Simulation summary

| compound | case | functional | remark | in-plane stress along the cell's 7.00 Å edge (of the equally strained bulk crystal, positive if tensile) [GPa] | in-plane stress perpendicular to the cell's 7.00 Å edge (of the equally strained bulk crystal, positive if tensile) [GPa] | in-plane shear stress magnitude along the cell's 7.00 Å edge (of the equally strained bulk crystal) [GPa] | surface stress along the cell's 7.00 Å edge (positive if tensile) [N/m] | surface stress perpendicular to the cell's 7.00 Å edge (positive if tensile) [N/m] | magnitude of the shear surface stress along the cell's 7.00 Å edge [N/m] |
|---|---|---|---|---|---|---|---|---|---|
| polar o-phase (Pca21) HfO2 (111) film with 5 layers of metal ions and vacuum on both sides | polar c axis, -1.5% in-plane biaxial strain, 1 OH⁻ on the P+ face and 1 H⁺ on the P− face per 44 Å² | r2SCAN+rVV10 | not checked against measurements | -6.48 | -7.35 | 0.57 | 5.77 | 3.09 | 0.08 |